| crystal | space group | system | method | remark | result |
|---|---|---|---|---|---|
| Ti5Pt3Ni2Ge5 | C2, No. 5 | neutral Ti-site vacancy (site 2 of 3), 30-atom cell | r2SCAN meta-GGA | - | average outward breathing displacement of the defect's nearest neighbours -0.021 Å; largest atomic shift in the host crystal 0.114 Å |
| TlGeSbBr6 | P312, No. 149 | (11-20) slab, 14.3 Å film | DFT (PBEsol) | - | VBM depth below vacuum 5.93 eV |
| MgIrRhAl | F-43m, No. 216 | neutral antisite Al on the Ir sublattice, 32-atom cell, from the pure elements | MACE-MPA-0 (machine-learned potential) | - | ΔE_f 1.06 eV |
| BaHfAs2 | P63/mmc, No. 194 | neutral Hf-site vacancy, 32-atom cell, from the pure elements | HSE06 hybrid DFT | doubtful: it includes the strain energy of another functional's geometry | ΔE_f 6.40 eV |
| Sn2Si5 | P1, No. 1 | - | r2SCAN meta-GGA | - | average DOS within approximately ±0.4 eV of the Fermi level 0.082 states/eV per atom |
| Ca3Bi3As2PSe2S | P1, No. 1 | - | HSE06 hybrid DFT | - | bulk modulus B_0 53 GPa |
| Nb5Sn | C2/m | Sb substituting for Sn, 1 in 4 | HSE06 hybrid DFT | - | average DOS within approximately ±0.4 eV of the Fermi level 0.622 states/eV per atom |
| TiSn3S7Se | Pm, No. 6 | 2D form, 2 layers | HSE06+D3 | - | theoretical E_g (direct) 1.528 eV |
| Y4FeGa12 | Im-3m | neutral Y vacancy, 34-atom cell, from the pure elements | SevenNet-0 (machine-learned potential) | - | ΔE_f 2.26 eV |
| MgAg2SnSe4 | I-4, No. 82 | Pb atom occupying an Ag lattice site (site 2 of 2), 1 in 8 | HSE06 hybrid DFT | - | theoretical max. energy gap near E_F 0.949 eV; theoretical energy gap between occupied and unoccupied states 0.000 eV |
| InPS2Se2 | C2, No. 5 | (100) slab, 14.7 Å film | DFT (PBEsol) | - | EA 4.37 eV |
| Ti2Ni | I4/mcm, No. 140 | (100) slab, 11.9 Å film | BEEF-vdW | - | theoretical energy band gap 0.00 eV |